Al$_5$InPAs$_5$ [P3m1], tin-on-indium substitution, on 1 of 4 sublattice sites by DFT-HSE06 -> theoretical occupied-unoccupied gap 0.000 eV
Hg$_5$BeTe$_6$ [Cm], gallium-on-mercury substitution (site 1 of 3), on 1 of 15 sublattice sites by r2SCAN+D3(BJ)-ATM -> theoretical occupied-unoccupied gap 0.000 eV
Cu$_2$Rb$_2$STe [Amm2], neutral copper-on-tellurium antisite, 36-atom supercell by DFT-HSE06 -> theoretical occupied-unoccupied gap 1.032 eV, total spin moment per cell 1 μ_B, maximum site-projected spin moment 0.092 μ_B
In$_5$CuSe$_8$ [C2], neutral lithium at an interstitial site, 28-atom supercell by WC -> theoretical occupied-unoccupied gap 0.000 eV
Al$_2$In$_4$N$_5$P [P3m1], carbon-on-nitrogen substitution (site 5 of 5), on 1 of 15 sublattice sites by DFT-HSE06 -> theoretical occupied-unoccupied gap 0.000 eV
SnHgAg$_2$SSe$_3$ [Cm], gold-on-mercury substitution, on 1 of 4 sublattice sites by rev-vdW-DF2 -> theoretical occupied-unoccupied gap 0.000 eV
ZnSb2Te [R3m], neutral H interstitial, 28-atom cell by HSE06+D3(BJ) -> theoretical occupied-unoccupied gap 0.000 eV
2H-tungsten diselenide [P6$_3$/mmc], iron-on-tungsten substitution, on 1 of 8 sublattice sites by rVV10 -> theoretical occupied-unoccupied gap 0.000 eV
Ga$_5$In$_3$TeSe$_7$ [P3m1] by rVV10 -> theoretical occupied-unoccupied gap 0.000 eV
Pb4Sn3S5Se2 [Cm], Sb substituting for Sn (site 1 of 3), 1 in 9 by DFT-HSE06 -> theoretical occupied-unoccupied gap 0.000 eV
AlGa$_3$In$_3$As$_7$ [Cm], zinc-on-gallium substitution (site 2 of 3), on 1 of 9 sublattice sites by DFT-PBEsol -> theoretical occupied-unoccupied gap 0.000 eV
cadmium orthostannate [Pbam], platinum-on-tin substitution, on 1 of 4 sublattice sites by DFT-PBEsol -> theoretical occupied-unoccupied gap 0.042 eV
HgCdSeTe [P-4m2], iodine-on-tellurium substitution (next to 4 Hg), on 1 of 8 sublattice sites by AM05 -> theoretical occupied-unoccupied gap 0.000 eV
CdCu$_2$GeSe$_2$Te$_2$ [C2], lead-on-germanium substitution, on 1 of 4 sublattice sites by DFT (LDA) -> theoretical occupied-unoccupied gap 0.000 eV, theoretical max. energy gap near E$_F$ 0.221 eV
In3NP2 [Cm], neutral In vacancy (site 4 of 6), 36-atom cell by DFT-r2SCAN -> theoretical occupied-unoccupied gap 0.000 eV
triclinic W$_2$La$_2$O$_9$, scandium-on-tungsten substitution (5-fold site), on 1 of 4 sublattice sites by r2SCAN0 -> theoretical occupied-unoccupied gap 3.394 eV, total spin moment per cell 3 μ_B, maximum site-projected spin moment 0.847 μ_B